Computed values

[DD-r2SCAN] monoclinic HfO2 in P21/c, interstitial Au, net spin 1 μB at charge +2 and 0 μB at charge +1 (remark: one charge is never the lowest (negative U); one vibration describes it poorly; the host also self-traps holes; such barriers missed their lab check, and real ones can be far lower): classical hole-capture energy barrier from the crossing of the configuration-coordinate curves, initial charge +1 = 0.34 eV, Marcus barrier height for hole trapping at the defect with charge +1 = 0.08 eV
[HISS] silicon, Ge_Si-Hᵢ, spin state with total moment 1 μB for defect charge 0 and 0 μB for defect charge -1, metastable form of the defect at charge 0 (remark: one charge is never the lowest (negative U); such barriers missed their lab check, and real ones can be far lower): electron capture barrier Eb (classical, CCD, initial charge state q = 0) = 0.80 eV, non-radiative electron-capture barrier by Marcus theory, starting from charge state 0 = 0.65 eV, Marcus barrier height for hole trapping at the defect with charge -1 = 0.34 eV